Within hybrid DFT (HSE06), a La-on-Sr substitution in alpha-VSr₂O₄ (substitution level 1/10) is found to have a cell spin magnetic moment of 6 μB and a largest on-site spin moment of 1.427 μB.
A Sn-on-P substitution in CuPN₂ (space group I4̄2d) (substitution level 1/10) was studied in r2SCAN+D3(BJ)-ATM, where its cell spin magnetic moment equals 1 μB and its largest on-site spin moment equals 0.107 μB.
Within DFT (PBEsol), a neutral Nb interstitial in Lu2AlNbO7 (space group Cm) (33-atom cell) is found to have a cell spin magnetic moment of 1 μB and a largest on-site spin moment of 0.187 μB.
A Sn-on-Ga substitution in GaNaGeO₄ (space group I4̄) (substitution level 1/5) was studied in PBEsol+D3(BJ) (remark: doubtful: the moment doesn't fit the electron count, so bands are partly filled on this k-mesh), where its cell spin magnetic moment equals 0.878 μB and its largest on-site spin moment equals 0.237 μB.
Within DFT (PBEsol), a Sb-on-Hf substitution in Hf₂LaNaO₆ (space group Imm2) (substitution level 1/8) (remark: doubtful) is found to have a cell spin magnetic moment of 0.110 μB and a largest on-site spin moment of 0.022 μB.
Within DFT (r2SCAN), a S-on-O substitution in scheelite gadolinium vanadate (substitution level 1/16) is found to have a cell spin magnetic moment of 28 μB and a largest on-site spin moment of 6.753 μB.
Mo substituting for Cd in Cd2GeAs4 (space group Pnma) (1 in 8) was studied in LAK, where its cell spin magnetic moment equals 2 μB and its largest on-site spin moment equals 1.771 μB.
An As-on-S substitution (site 1 of 2) in Ga₂Ag₂S₃Te (space group C2) (substitution level 1/12) was studied in DFT (r2SCAN) (remark: doubtful), where its cell spin magnetic moment equals 0.332 μB and its largest on-site spin moment equals 0.086 μB.
Within DFT (r2SCAN), a S-on-N substitution (next to 4 Al) in Al₃Ga₄N₃P₄ (space group Cm) (substitution level 1/9) (remark: doubtful) is found to have a cell spin magnetic moment of 0.248 μB and a largest on-site spin moment of 0.018 μB.
Within r2SCAN+rVV10, a neutral vanadium-site vacancy in VBa₂N₃ (space group Cmcm) (36-atom host supercell) is found to have a cell spin magnetic moment of 5 μB and a largest on-site spin moment of 0.974 μB.
Within DFT (PBEsol), a Cu-on-Mg substitution in Zn₂MgRb₂Se₄ (space group C2/m) (substitution level 1/4) is found to have a cell spin magnetic moment of 1 μB and a largest on-site spin moment of 0.310 μB.
Within DFT (r2SCAN), a Pd-on-Al substitution (next to 9 Al and 3 Mn) in gamma2-Al₈Mn₅ (space group R3m) (substitution level 1/16) (remark: doubtful: the run may have ended in a false, metastable or unconverged electronic or spin state) is found to have a cell spin magnetic moment of 29.38 μB.
Within mBEEF, an Ag-on-vanadium substitution in ilmenite-type VCuO₃ (space group R3̄) (substitution level 1/8) (remark: doubtful: the moment doesn't fit the electron count, so bands are partly filled on this k-mesh) is found to have a cell spin magnetic moment of 1.005 μB and a largest on-site spin moment of 0.532 μB.
Within DFT (PBEsol), a C-on-S substitution (site 1 of 3) in alpha′-gallium(III) sulfide (space group Cc) (substitution level 1/24) (remark: doubtful: the moment doesn't fit the electron count, so bands are partly filled on this k-mesh) is found to have a cell spin magnetic moment of 0.573 μB and a largest on-site spin moment of 0.479 μB.
A Sb-on-Ti substitution in Cs₂TiF₆ (cesium hexafluorotitanate) (space group Fm3̄m) (substitution level 1/4) was studied in DFT (LDA), where its cell spin magnetic moment equals 1 μB and its largest on-site spin moment equals 0.573 μB.
A neutral Ga-site vacancy (site 2 of 3) in Al₃Ga₃N₅P (space group Pm) (24-atom host supercell) was studied in optB86b-vdW, where its cell spin magnetic moment equals 0.983 μB and its largest on-site spin moment equals 0.340 μB.
A neutral As-site vacancy (site 1 of 2) in ordered GaP₀.₅As₀.₅ (space group Pmc2₁) (32-atom host supercell) was studied in r2SCAN+D4 (remark: doubtful), where its cell spin magnetic moment equals 0.333 μB and its largest on-site spin moment equals 0.043 μB.
Within DFT (r2SCAN), a neutral Sc-on-vanadium antisite in VScF₆ (space group Fm3̄m) (32-atom host supercell) is found to have a cell spin magnetic moment of 6 μB and a largest on-site spin moment of 1.641 μB.
A Sb-on-Si substitution in Mg₂SiO₄ (magnesium orthosilicate) (space group P3̄m1) (substitution level 1/6) was studied in DFT (PBEsol), where its cell spin magnetic moment equals 1 μB and its largest on-site spin moment equals 0.228 μB.
Hg substituting for Li (next to 6 Cl) in Li4Cl3Br (space group Pm-3m) (1 in 16) was studied in SCAN, where its cell spin magnetic moment equals 1 μB and its largest on-site spin moment equals 0.446 μB.
Within DFT (PBEsol), Co substituting for Al in AlN (space group F-43m) (1 in 27) is found to have a cell spin magnetic moment of 4 μB and a largest on-site spin moment of 2.525 μB.
A neutral Y-site vacancy in Al₂YInN₄ (space group P3m1) (biaxial ε∥ = +3%, (0001) plane in the ordered lattice's basis, cell size 32 atoms) was studied in DFT (PBEsol) (remark: doubtful), where its cell spin magnetic moment equals 3.006 μB.
A neutral Sr-site vacancy (site 2 of 2) in GaRuSr₄O₈ (space group Cmmm) (28-atom host supercell) was studied in r2SCAN+D3(BJ)-ATM (remark: not the ground state), where its cell spin magnetic moment equals 4 μB and its largest on-site spin moment equals 1.323 μB.
A neutral Sc-site vacancy (site 2 of 2) in GaSc₂Y₂N₅ (space group R3m) (30-atom host supercell) was studied in r2SCAN+D3(BJ) (remark: doubtful: the moment doesn't fit the electron count, so bands are partly filled on this k-mesh), where its cell spin magnetic moment equals 2.333 μB and its largest on-site spin moment equals 0.354 μB.